r2SCAN with a full core hole gives a random O atom in a-InGaZnO4 (low density, 5.53 g/cc) (free of defects) (remark: such values missed their lab check; a learned potential made the glass) an onset of the O K-edge absorption (where the cross-section reaches 0.25 Mb, with 1 eV broadening, calibrated to ZnO's measured peak, mean over 64 sites) of 532.04 eV, an onset of the O K-edge absorption (where the cross-section reaches 0.25 Mb, with 1 eV broadening, calibrated to ZnO's measured peak, lowest of 64 sites) of 530.65 eV, an onset of the O K-edge absorption (where the cross-section reaches 0.25 Mb, with 1 eV broadening, calibrated to ZnO's measured peak, highest of 64 sites) of 532.86 eV, a scatter (1σ) of the onset of the O K-edge absorption (over 64 sites) of 0.45 eV, an onset of the O K-edge absorption (where the cross-section reaches 0.25 Mb, with 1 eV broadening, calibrated to ZnO's measured peak, mean over the 5 sites where it's bonded to 2 Ga and 1 Zn) of 532.43 eV and an onset of the O K-edge absorption (where the cross-section reaches 0.25 Mb, with 1 eV broadening, calibrated to ZnO's measured peak, mean over the 5 sites where it's bonded to 1 Ga and 2 Zn) of 532.27 eV. RPBE//r2SCAN+rVV10 gives fluorinated monoclinic ZrO2(001), with 7.5 bridging F per nm², after replacing 2.8 O per nm² by 2 F each (1.07 nm² cell) (remark: a rebuilt layer, which a real surface needn't reach) a shift of the vacuum level from the unmodified surface (against the potential deep in the slab) of 0.92 eV. r2SCAN+rVV10 predicts that dysprosium-doped AlN, rocksalt phase, doping level 25% of cation sites (zero stress, one Al36Dy12N48 special quasirandom structure (SQS)) has a mean Bader charge of Al of 2.50 e, a mean Bader charge of Dy of 1.90 e and a mean Bader charge of N of -2.35 e. r2SCAN+rVV10//rev-vdW-DF2 predicts that the reaction SiCl4* → SiCl3* + Cl* on Si-terminated tetragonal MoSi2(112) precovered with 14.5 F per nm² (1.24 nm² cell) (remark: the same calculation in rev-vdW-DF2 missed its lab check on clean surfaces' barriers; the surface itself rearranges; the layer has a lower arrangement that the search missed; the saddle has no imaginary mode on a rigid slab; may include a further rebuilding of the surface; the saddle is mainly another motion than the bond's breaking) has an activation barrier from the adsorbed reactant of 3.41 eV. BEEF-vdW on rescaled rev-vdW-DF2 geometries gives the Al3Ti(110) slab with one Sc atom substituted at the Ti site 1.3 Å below its Al-terminated surface (remark: the same calculation in rev-vdW-DF2 missed its lab check on pure metals) a substitution energy (Sc taken from solid Sc, Ti returned to solid Ti) of 0.18 eV and a segregation energy (from the like site 4.0 Å deep, negative if this site is favored) of -0.02 eV. RPBE gives Co substituting for Si at the coincidence interface of C54 TiSi2(001) with Si-terminated 3C-SiC(111) (one solute in every 0.59 nm², 3:7 surface cells coincident, 10.7° twist, SiC lattice strained by 1.6% and 1%, axes ordered from a (shortest) to c (longest)) (remark: not checked against measurements; an idealized interface, with no sites tried inside the SiC) a segregation energy from a substitutional site in bulk TiSi2 (negative if bound) (most stable site) of -2.47 eV. RPBE//rev-vdW-DF2 predicts that the reaction CH3CH2I* → CH2CH2I* + H* on Ru(0001) precovered with 2.9 tmm per nm² (1.02 nm² cell, tmm: trimethylenemethane) (remark: not checked against measurements; an adsorbed state may be short-lived) has a reaction energy (each species adsorbed separately) of 1.83 eV. r2SCAN+rVV10 predicts that layered hexagonal (held flat) Al0.67Sc0.33N with Ca on 2.08% of the cation sites and Ti on 2.08% of the cation sites (stress-free, one quasi-random Al30Sc16TiCaN48 cell) (remark: not checked against measurements) has a lattice constant a of 3.449 Å and a lattice constant c of 4.294 Å. HSE gives a Si dangling bond (backed by three O) with added NH2 near the interface of SiO2 on Si0.75Ge0.25(001) strained to Si (3.6 Å into the amorphous SiO2 from interface 2) (remark: one site in one model; the site was built around H, so may be tight; a lower structure may be missing; not checked against measurements) a binding energy (positive if bound) relative to a free NH2 radical (charge 0 before and after) of 4.97 eV, a binding energy (positive if bound) relative to a free NH2 radical (Fermi level at the VBM of Si0.75Ge0.25) of 4.97 eV, a binding energy (positive if bound) relative to a free NH2 radical (Fermi level at mid-gap of Si0.75Ge0.25) of 4.97 eV and a binding energy (positive if bound) relative to a free NH2 radical (Fermi level at the CBM of Si0.75Ge0.25) of 4.97 eV. r2SCAN+rVV10 predicts that the reaction Al(CH3)3(g) → Al(CH3)2* + CH3* (dissociative adsorption; the two halves go to neighbouring atoms of two dimers in one row) at whichever two nearby dimer atoms give the lowest path (bare Si and bare Si) on clean 2×1-reconstructed Si(001) (in-plane supercell area of 2.36 nm²) (remark: not checked against measurements; a state with two lone dangling bonds may have a lower, spin-polarized form) has a reaction energy (from the separated reactants to the product) of -2.57 eV. r2SCAN ΔSCF predicts that a Ga atom (with a share of the trapped electrons; neighbours O at 1.85, 1.86 and 1.93 Å; nearest metal Ga at 2.47 Å; 4.62 Å from the defect) at interstitial H (charge -1; as a hydroxyl; nearest metals Ga at 2.5 Å, Ga at 2.7 Å, Ga at 3.1 Å, Ga at 3.3 Å and Ga at 3.3 Å) in amorphous Ga-Zn-O with Ga:Zn = 2:1 (remark: not checked against measurements; a learned potential made the glass; metals trap two of the electrons; includes a lasting rearrangement of the glass; without the cell's charged background, about 0.2 eV higher per unit of positive charge) has a core-level Ga 2p binding-energy shift (relative to its element's mean in the defect-free film) of -0.27 eV. HSE gives Mg on Ga's site in luzonite Ga3AlAs4 in P-43m (an ordered alloy, with the pure elements as reservoirs) (remark: not checked against measurements) a formation energy with Fermi level in mid gap of 0.07 eV, a most stable charge with Fermi level in mid gap of -1 e and a formation energy with Fermi level at valence band top (charge -1) of 0.91 eV. PBEsol ΔSCF on r2SCAN+rVV10 geometries gives an O atom (in C4H12NO3Si; bonded to H and O; accepting an H bond from O, donating an H bond to O) of the adsorbed product of the step O-SiH2(NHtBu)* + O3 → O-SiH(NHtBu)(OOOH)* (earlier: SiH2(NHtBu)2 binds at O-H and loses NHtBu as tBuNH2) on OH-terminated α-cristobalite SiO2(101) bearing 4.9 single Si–OH groups per square nanometer (at a coverage of 0.61/nm²) (remark: not checked against measurements; the product may have lower forms; less sure, as electrons probably drifted into a level that the hole pulls down) a core-level O 1s binding-energy shift (relative to O bonded to O in gaseous O3) of -2.35 eV. PW6B95-D3(BJ)//ωB97X-D3(BJ) predicts that the protonolysis reaction Ti(CH3)Cl3 + (CH3)2NNH2 → Ti(CH3N(CH3)NH)(CH3)Cl2 + HCl in the gas phase (remark: the same calculation in ωB97M-V missed its lab check on activation energies) has an activation enthalpy at 298 K (from separated reactants, singlet path) of 18.6 kJ/mol. LAK on r2SCAN geometries gives an O atom (bonded to 1 Ga and 2 Zn; 3.58 Å from the defect) at an O vacancy (charge 0; the missing O was bonded to 4 Zn; nearest metals Zn at 1.5 Å, Zn at 1.6 Å, Zn at 1.9 Å, Zn at 2.2 Å and Zn at 3.1 Å) in amorphous Ga-Zn-O with Ga:Zn = 1:2 (remark: such values missed their lab check; a learned potential made the glass) a quadrupole coupling C_Q of ¹⁷O of 4.72 MHz. r²SCAN predicts that the point defect Sb_C in zirconium monocarbide in No. 225 (remark: not checked against measurements) has a solution energy (against bulk Sb and diamond) of 5.17 eV. rev-vdW-DF2//r2SCAN+rVV10 predicts that the reaction Me* + H* → CH4 (ligand's removal by adsorbed hydrogen; following CH4 → Me* + H*) on unpassivated W(110) surface (A = 1.13 nm² per surface cell) (remark: not checked against measurements) has an activation barrier (from an intermediate) of 1.56 eV and a reverse barrier (from an intermediate) of 0.74 eV. PBEsol + Landauer transport gives substitutional Sn on Si sites at the (113) twin boundary in C54 TiSi2 (1.4 solute atoms per square nanometre, a-axis shortest, c-axis longest) (remark: the same calculation in r2SCAN missed its lab check on pure metals' clean boundaries; may not be converged) a specific resistance added to the clean boundary's of 0.1 fΩ m², a specific resistance of 1.76 fΩ m², a mean electron reflection probability of 51.4 % and a Landauer conductance per area of 0.2919 ×10¹⁵ S/m². TASK gives O vacancy with added S near the amorphous Al2O3/amorphous In3GaZn2O8 interface (depth in a-Al2O3 = 0.4 Å, relative to interface 1) (remark: one site in one model; a metastable level in HSE06; the glass itself may hold the carrier; the same calculation in HSE06 missed its lab check) a transition level above valence band of amorphous In3GaZn2O8 (+1/0) of 0.30 eV. transition-state theory with Eckart tunneling on r2SCAN-D4//ωB97X-D3(BJ) predicts that the gas-phase abstraction pathway from Sn(CH3)4 + NH2 to Sn(CH2)(CH3)3 + NH3 has a log10 of the rate constant in cm³ molecule⁻¹ s⁻¹ (100 °C, high-pressure limit) of -13.8, a log10 of the rate constant in cm³ molecule⁻¹ s⁻¹ (200 °C, high-pressure limit) of -13.5, a log10 of the rate constant in cm³ molecule⁻¹ s⁻¹ (300 °C, high-pressure limit) of -13.3 and a log10 of the rate constant in cm³ molecule⁻¹ s⁻¹ (400 °C, high-pressure limit) of -13.1. RPBE//rev-vdW-DF2 predicts that the reaction Ni(CH2CHCH2)Cp(g) + 77/10 O2(g) → Ni(s) + 37/5 CO2(g) + 3/5 CO(g) + 5 H2(g) (remark: this method missed its lab check, putting depositions too far uphill) has an electronic reaction energy of -30.42 eV, a reaction free energy with each gas at 1 bar (200 °C) of -33.26 eV, a reaction free energy with each gas at 1 bar (300 °C) of -33.72 eV and a reaction free energy with each gas at 1 bar (400 °C) of -34.20 eV. PBEsol ΔSCF on r2SCAN+rVV10 geometries gives a surface Mo atom (bonded to 10 Mo, and to Ti and Br of the adsorbate; level with the adsorbate-free surface's top heavy atom; one of 4 alike) beside reacted TiBr4 (split into Br2Ti (on Mo) and 2 × Br (on Mo)) on uncovered (110) face of molybdenum (at a coverage of 0.89/nm²) (remark: its lab check passed, but had no case like this; other products may be lower) a core-level Mo 3d5/2 binding energy (from the Fermi level, calibrated to one measured line) of 227.65 eV and a core-level Mo 3d5/2 binding-energy shift (relative to the substrate's own line) of -0.25 eV. PBEsol ΔSCF on HSE06 geometries gives an O atom (bonded to 3 Hf at 1.99 to 2.24 Å; 3.6 Å from the defect's centre; 3.1 Å into the amorphous HfO2 from the interface) at interstitial O (charge +2; 5.4 Å into the amorphous HfO2 from the interface) in a stack of amorphous HfO2/amorphous SiO2 heterostructure (remark: atoms' shifts narrowly missed their lab check; one small model of the interface; includes a wider rearrangement of the stack) a core-level O 1s binding-energy shift (relative to the mean line inside the amorphous HfO2 without the defect) of -0.33 eV, an initial-state part of the O 1s shift (relative to the mean line inside the amorphous HfO2 without the defect) of -0.19 eV and a final-state (screening) part of the O 1s shift (relative to the mean line inside the amorphous HfO2 without the defect) of -0.14 eV. PBEsol on HSE06 geometries predicts that an O vacancy with 2 La in place of Zr and Hf beside it (charge 0; 0.8 Å into the orthorhombic Hf0.5Zr0.5O2 from the interface; nearest its centre are La at 1.6 Å, O at 1.7 Å and La at 1.9 Å) in a stack of interface model of orthorhombic Hf0.5Zr0.5O2(100) on a-SiO2 (remark: atoms' shifts narrowly missed their lab check; one small model of the interface; the alloy is an ordered stand-in) has an initial-state Si 2p binding-energy shift caused by the defect (one atom 4.7 Å from the defect's centre) of 0.04 eV.